Computed values

[r²SCAN] Au in Fm-3m, interstitial B, under 1 bar each of B2H6 and H2, if no compound forms (remark: this method missed its lab check on heats of solution): log10 of the boron solubility (atoms per host atom) at 100 °C = -19.2, log10 of the boron solubility (atoms per host atom) at 400 °C = -8.2, log10 of the boron solubility (atoms per host atom) at 800 °C = -3.0
[RPBE on rescaled r²SCAN geometries] niobium trialuminide (NbAl3) in I4/mmm, tetragonal, point defect B_i, B2H6/H2 atmosphere at 1 bar per gas, in the absence of compound formation (remark: not checked against measurements): log10 of the boron solubility (atoms per host atom) at 100 °C = -15.1, log10 of the boron solubility (atoms per host atom) at 400 °C = -6.3, log10 of the boron solubility (atoms per host atom) at 800 °C = -2.1
[RPBE on rescaled r²SCAN geometries] zirconium (Zr) in P63/mmc, hexagonal, one boron atom captured by a single vacancy, equilibrated vacancies, P_B2H6 = P_H2 = 1 bar, provided no compound phase forms (remark: not checked against measurements; a site further from the vacancy may bind it more): log10 of the boron solubility (atoms per host atom) at 100 °C = -13.4, log10 of the boron solubility (atoms per host atom) at 400 °C = -4.8